DFT results

r2SCAN's harmonic phonons, and in part a learned potential's expansion of a structure that it relaxed and DFT didn't gives MgB4 (space group Pnma) a zero-point correction to Eg calculated with r2SCAN phonons of -103 meV, a band-gap shift ΔEg at 300 K from the static-lattice value, using r2SCAN phonons of -135 meV and a temperature derivative of the energy gap at T ≈ 300 K, with r²SCAN phonons of -0.187 meV/K.

r2SCAN's harmonic phonons, and in part a learned potential's expansion of a structure that it relaxed and DFT didn't gives orthorhombic MgZn3O4 (magnesium zinc oxide) (space group Pmn21) a zero-point correction to Eg calculated with r2SCAN phonons of -305 meV, a band-gap shift ΔEg at 300 K from the static-lattice value, using r2SCAN phonons of -377 meV and a temperature derivative of the energy gap at T ≈ 300 K, with r²SCAN phonons of -0.454 meV/K.